First-principles data

crystal, case, method, remark, result
Ti(0001) on IrO2(110), -, r2SCAN+rVV10, this method failed its lab check, work of interfacial separation per unit area 6.00 J m-2; adhesion work (no more than twice the surface energy of the metal) 4.81 J m-2; Young contact angle θ_Y 0 °
"F-43m SiGe(110) on Fd-3m Ge(110), fit 2", -, r2SCAN+rVV10, this method missed its lab check, VBO (SiGe relative to Ge) -0.34 eV; CBO (SiGe relative to Ge) -0.03 eV
NiGe on a 3C-SiC(001) substrate, -, r2SCAN with HSE06 band edges, this method failed its lab check, Schottky barrier Φ_n 0.60 eV; Schottky barrier Φ_p 1.62 eV
orthorhombic TiSi(001) on an orthorhombic ZnGeN2(100) substrate, -, r2SCAN+rVV10, this method failed a lab check: work of separation, interface separation energy 2.41 J m-2
GaN channel with a Si2Tb2O7 dielectric, -, r2SCAN with hybrid band edges, a learned potential made the glass; 4f levels left out, valence-band offset ΔE_v (barrier for holes) 1.109 eV
GaN channel with a Si0.5Sm0.5O1.27N0.32 dielectric, -, r2SCAN with hybrid band edges, a learned potential made the glass; this method failed a lab check: barrier for electrons; 4f levels left out, conduction-band offset ΔE_c (barrier for electrons) 2.065 eV
"P-4m2 AlGaAs2(001) [zincblende (100)] on F-43m AlAs(100), fit 2", -, r2SCAN+rVV10, not checked against measurements, VBO (AlGaAs2 relative to AlAs) 0.27 eV; CBO (AlGaAs2 relative to AlAs) -0.03 eV
H as an interstitial at the interface of SiO2 on Si0.5Ge0.5(001), 0.81×10¹⁴ per cm², r2SCAN, another sort of site lies lower; a nearly equal site gives another shift; an idealized interface; this method failed its lab check, bulk-to-interface segregation energy ΔE_seg (Si0.5Ge0.5 bulk reference) -0.23 eV; dopant-induced potential step at the SiO2/Si0.5Ge0.5 interface (positive when SiO2 bands rise relative to Si0.5Ge0.5) -0.10 eV
triclinic HfZrO4(110) [baddeleyite (110)] on a trigonal Te(10-10) substrate, -, r2SCAN+rVV10, -, interface separation energy 0.48 J m-2; shortest interfacial contact distance 2.26 Å; interface dipole barrier -0.16 eV
4H-SiC channel with an AlN0.27O1.09 dielectric, -, r2SCAN with hybrid band edges, a learned potential made the glass, valence-band offset ΔE_v (barrier for holes) 2.185 eV
Cu3Au(111) on LaScO3(010), -, r2SCAN+rVV10, -, interfacial distance 2.01 Å
orthorhombic Pd3Te2(110) on a rhombohedral SrUO4(01-12) substrate, -, r2SCAN+rVV10, -, shortest interfacial contact distance 2.17 Å; interface dipole barrier 0.70 eV